First-principles data

formula & symmetry & theory & remark & mixing energy relative to SnCN$_{2}$H$_{5}$I$_{3}$ and SnCN$_{2}$H$_{5}$Br$_{3}$ in the Amm2 structure [meV per atom] \\
\hline
SnCN$_{2}$H$_{5}$I$_{2}$Br & Pm & DFT (LDA) & doubtful: the cell and its end members may not have kept one structure & -2.899 \\